Calculated properties

* Cu$_2$InAlO$_4$ (P$\bar{3}$m1, no. 164), biaxially strained by -0.8% in the (0001) plane: HSE03 calculated E$_g$^dir 3.053 eV
* Sb$_2$TiFeO$_6$ (Pmm2, no. 25): DFT-r2SCAN (remark: not the ground state) density of states within about 0.2 eV of the Fermi energy 0.121 states/eV per atom, spin polarization near the Fermi level -82.73 %, largest local magnetic moment (spin contribution) 3.576 Bohr magnetons
* moganite (SiO$_2$): DFT-r2SCAN electron effective mass m* 0.50 mₑ [measured: SiO2 (amorphous): electron mass 0.5 m_e (film, tunnelling effective mass, thermally grown thin oxide, Fowler-Nordheim tunnelling)]
* LaY$_2$ScO$_6$ (R3, no. 146), -2% [11$\bar{2}$0] uniaxial strain: DFT-PBE energy difference ΔE with respect to the unstrained lattice 3.187 meV per atom, uniaxial stress (+ tensile, − compressive) -3.399 GPa
* ZrPtS$_2$Se$_2$ (P$\bar{3}$m1, no. 164), +2.25% [1$\bar{1}$00]/[11$\bar{2}$0] shear strain: PBE+D3(BJ) density of states within about 0.4 eV of the Fermi energy 0.154 states/eV per atom, energy difference ΔE with respect to the unstrained lattice 1.827 meV per atom, shear component of the stress tensor 1.242 GPa
* Ge$_2$Si (P3m1, no. 156), under biaxial strain of +4.5% in the (0001) plane, other dimensions fixed: GFN1-xTB (tight binding) calculated E$_g$^dir 0.208 eV
* SnSi$_5$C$_6$ (P3m1, no. 156), ε = +2.4% along [0001], all other strain components zero: PBE0@PBE calculated E$_g$^dir 3.758 eV
* Cs$_2$BaPbCl$_6$ (P4/mmm, no. 123): HSE06@PBE calculated energy gap 3.6 eV
* Nb$_5$Mn$_5$Si$_6$ (P31m, no. 157), P = 6 GPa: DFT-r2SCAN density of states within about 0.4 eV of the Fermi energy 0.534 states/eV per atom, spin polarization near the Fermi level -5.10 %, largest local magnetic moment (spin contribution) 3.473 Bohr magnetons
* Cu2GaAlO4 (P-3m1), -2% biaxial strain in the (0001) plane: MACE-MPA-0+D3(BJ) (machine-learned potential) mean atomic volume 10 Å³/atom
* Ga$_8$PAs$_6$Sb (Pmm2, no. 25), biaxially strained by -2% in the (001) plane: PET-OMAD-S (machine-learned potential) mean atomic volume 23 Å³/atom
* SnC (Cm): DFT-PBE mean atomic volume 19 Å³/atom
* MoReS$_2$Se$_2$ (P$\bar{6}$m2, no. 187): PBE+D3(BJ) density of states within about 0.2 eV of the Fermi energy 0.462 states/eV per atom, spin polarization near the Fermi level 11.73 %, largest local magnetic moment (spin contribution) 0.370 Bohr magnetons
* Hf$_2$TiVO$_8$ (Cm, no. 8), -1.5% [001] uniaxial strain: DFT-PBEsol (remark: doubtful) hole effective mass (harmonic mean over directions) 5.869 mₑ
* Si$_3$Ge$_3$N$_8$ (Pm, no. 6): DFT-PBEsol minimum first-shell distance around N 1.724 Å, maximum first-shell bond length around nitrogen 1.857 Å
* Sr2SbTaO6 (P4/mmm): DFT-PBE density of states within about 0.2 eV of the Fermi energy 0.118 states/eV per atom